Simulation summary

* zinc telluride (#136): HSE calculated smallest direct gap 2.242 eV; vs experiment: ZnTe (F-43m): band gap = 2.26 eV (bulk)
* ordered Ge0.5Si0.5S2 (#82): PET-MAD-S 1.6 (machine-learned potential) lowest optical phonon at the zone centre (negative if imaginary) 111.0 cm⁻¹
* CuAlGaS3Br (Cm), +4.5% shear strain between [001] and [010]: PET-MAD-S 1.6 (machine-learned potential) energy relative to the unstrained cell 3.548 meV/atom, shear stress 1.182 GPa
* Na2AgCl3 (Immm), +2% biaxial strain in the (001) plane: PBE0 lowest optical phonon at the zone centre (negative if imaginary) 48.80 cm⁻¹